DFT results

| formula | symmetry | case | method | d$_{NN}$(Ar) in the bulk [angstrom] | net charge on the argon atom from Löwdin population analysis, in the bulk [e] |
|---|---|---|---|---|---|
| tantalum metal (Ta) | Im-3m, cubic | Ar on Ta's site at the ⟨100⟩ edge dislocation, Burgers vector b = ⟨100⟩, ξ = ⟨011⟩, glide on (011), linear defect density of 1 per 9.3 Å | DFT (PBEsol) | 2.62 | 0.54 |